Fe2CoNi (space group P4/mmm) | EAM (force field) | bulk modulus 141 GPa
Hf4Tl2Sn (space group Cmmm) | PET-OMat-S (machine-learned potential) | bulk modulus 102 GPa
TiV3Mn4B4 (space group Amm2) | SevenNet-l3i5 (machine-learned potential) | bulk modulus 261 GPa
SrGaAl2As (space group P3m1) | SevenNet-l3i5 (machine-learned potential) | bulk modulus 49 GPa
TiAl3O6 (space group R3) | MACE-MPA-0 (machine-learned potential) | bulk modulus 215 GPa
Zr2SnGeO8 (space group I-42m) | MACE-MPA-0 (machine-learned potential) | bulk modulus 205 GPa
BaSrBi (space group Imm2) | PET-MAD-S 1.6+D3(BJ) (machine-learned potential) | bulk modulus 26 GPa
CsKPdF6 (space group F-43m) | PET-MAD-S 1.6 (machine-learned potential) | bulk modulus 20 GPa
Mg2Zn3CdO6 (space group Cm) | MACE-MPA-0 (machine-learned potential) | bulk modulus 112 GPa
LiCuAl10O16 (space group P2/m) | rigid-ion Morse (force field) | bulk modulus 248 GPa
TiVCo2Si2 (space group P21/m) | MACE-MPA-0 (machine-learned potential) | bulk modulus 190 GPa
ordered Mg0.75Zn0.25O (space group Pm-3m) | MACE-MPA-0 (machine-learned potential) | bulk modulus 157 GPa
Ru2RhCo2 (space group R3m) | PET-OMat-S (machine-learned potential) | bulk modulus 209 GPa
AuCdSn2 (space group P-3m1) | PET-MAD-S 1.6 (machine-learned potential) | bulk modulus 56 GPa
Rb3TaO8 (space group I-42m) | LDA | bulk modulus 43 GPa
La8SnPb5 (space group I-4) | MACE-MPA-0 (machine-learned potential) | bulk modulus 34 GPa
HfW2CrN2 (space group P4mm) | LDA | bulk modulus 335 GPa
Pt2NiCuAl5 (space group P3m1) | PBEsol | bulk modulus 131 GPa
Bi2TaSbO8 (space group Immm) | PBE | bulk modulus 146 GPa
BST50 (BaSrTi2O6) (space group Fm-3m) | PBEsol | bulk modulus 183 GPa
K6Cl5Br (space group P2/m) | MACE-MPA-0 (machine-learned potential) | bulk modulus 16 GPa
InGa3SbP3 (space group R3m) | PBEsol+D3(BJ)-ATM | bulk modulus 74 GPa
Y2NiPtSb2 (space group P-4m2) | PBE | bulk modulus 94 GPa
Ga3AlSbPAs2 (space group Pm) | PBEsol | bulk modulus 68 GPa
MgSn2Br6 (space group P-31m) | PET-OMAD-S (machine-learned potential) | bulk modulus 32 GPa
ordered Ta0.25Nb0.75N (space group Imm2) | PBEsol | bulk modulus 347 GPa
InGa4PAs4 (space group Cm) | MACE-MPA-0 (machine-learned potential) | bulk modulus 63 GPa
K5Sr2As3 (space group I4/mmm) | PET-OMat-S+D3(BJ) (machine-learned potential) | bulk modulus 20 GPa
Ta2WMo2 (space group I4mm) | EAM (force field) | bulk modulus 233 GPa
ScZnInO4 (space group R3m) | SevenNet-l3i5+D3(BJ) (machine-learned potential) | bulk modulus 145 GPa
ScInO3 (space group R3c) | MACE-MPA-0 (machine-learned potential) | bulk modulus 162 GPa
Pt3CoSi4 (space group Cm) | PET-OMat-S (machine-learned potential) | bulk modulus 179 GPa